compound  system  theory  remark  result
Si-doped orthorhombic Pbcn Hf0.5Zr0.5O2 with 18.8% of cation sites doped  fully relaxed Hf13Zr13Si6O64 supercell, one special quasi-random structure  r²SCAN+rVV10  -  Q_Bader(Si), mean 3.31 e; Q_Bader(Hf), mean 2.72 e; Q_Bader(Zr), mean 2.69 e; Q_Bader(O), mean -1.41 e
P21/c monoclinic phase of Hf0.5Zr0.5O2 with Si dopants occupying 6.25% of cation sites  on a (001) polar-phase template at 0% epitaxial strain, in its own energetically favored orientation, one Hf15Zr15Si2O64 quasirandom configuration  r²SCAN+rVV10  the monoclinic phase is strongly distorted  Q_Bader(Si), mean 3.30 e; Q_Bader(Hf), mean 2.72 e; Q_Bader(Zr), mean 2.68 e; Q_Bader(O), mean -1.37 e
Pca2₁ HfO2 with Si on 12.5% of cation sites, the dopants filling neighbouring cation planes one after another along a  unstrained Hf28Si4O64 supercell  r²SCAN+rVV10  -  Q_Bader(Si), mean 3.30 e; Q_Bader(Hf), mean 2.73 e; Q_Bader(O), mean -1.40 e
tetragonal (P42/nmc) ZrO2 with Si on 6.25% of the cation sites  clamped to the polar phase's (111) plane at -1% biaxial strain, in its own lowest orientation, one quasi-random Zr30Si2O64 cell  r²SCAN+rVV10  the tetragonal cell is distorted, and is tetragonal only on average  Q_Bader(Si), mean 3.30 e; Q_Bader(Zr), mean 2.70 e; Q_Bader(O), mean -1.37 e
random diamond-cubic Si0.667Ge0.333 alloy  -  r2SCAN  -  ⟨q_Bader(Si)⟩ 0.12 e; ⟨q_Bader(Ge)⟩ -0.25 e
P21/c monoclinic phase of ZrO2 with Si dopants occupying 3.12% of cation sites  fully relaxed Zr31SiO64 supercell, one special quasi-random structure  r²SCAN+rVV10  -  Q_Bader(Si), mean 3.28 e; Q_Bader(Zr), mean 2.68 e; Q_Bader(O), mean -1.35 e
HfO2, tetragonal, S.G. P42/nmc, 6.25% of cation sites occupied by Si  on a (111) polar-phase template at -3% epitaxial strain, in its own energetically favored orientation, one Hf30Si2O64 quasirandom configuration  r²SCAN+rVV10  the tetragonal cell is distorted, and is tetragonal only on average  Q_Bader(Si), mean 3.31 e; Q_Bader(Hf), mean 2.73 e; Q_Bader(O), mean -1.38 e
tetragonal (P42/nmc) ZrO2 with Si on 12.5% of the cation sites, with the dopants filling adjacent cation planes in turn, normal to the polar phase's b axis  stress-free, Zr28Si4O64 cell  r²SCAN+rVV10  -  Q_Bader(Si), mean 3.31 e; Q_Bader(Zr), mean 2.71 e; Q_Bader(O), mean -1.39 e
Si-doped antipolar o-Hf0.5Zr0.5O2 (Pbca) with Si on 6.25% of cation sites and 3.12% of O sites vacant without charge compensation  fully relaxed Hf15Zr15Si2O62 supercell, one special quasi-random structure  r²SCAN+rVV10  -  Q_Bader(Si), mean 2.55 e; Q_Bader(Hf), mean 2.73 e; Q_Bader(Zr), mean 2.60 e; Q_Bader(O), mean -1.37 e
polar orthorhombic (Pca21) ZrO2 with Si on 3.12% of the cation sites and uncompensated vacancies on 1.56% of the O sites  stress-free, one quasi-random Zr31SiO63 cell  r²SCAN+rVV10  -  Q_Bader(Si), mean 3.30 e; Q_Bader(Zr), mean 2.65 e; Q_Bader(O), mean -1.36 e
Si-doped antipolar o-HfO2 (Pbca) with Si on 6.25% of cation sites and 3.12% of O sites vacant without charge compensation  fully relaxed Hf30Si2O62 supercell, one special quasi-random structure  r²SCAN+rVV10  -  Q_Bader(Si), mean 2.05 e; Q_Bader(Hf), mean 2.71 e; Q_Bader(O), mean -1.38 e
antipolar orthorhombic Pbca ZrO2 with a silicon cation fraction of 12.5%  fully relaxed Zr28Si4O64 supercell, one special quasi-random structure  r²SCAN+rVV10  -  Q_Bader(Si), mean 3.29 e; Q_Bader(Zr), mean 2.69 e; Q_Bader(O), mean -1.38 e